Calculations on ferroelectric NaNO₂ (applied [010]–[100] shear of +2.25%) with r2SCAN (remark: doubtful) yield a minimum distance from Na to its nearest neighbors of 2.419 angstrom.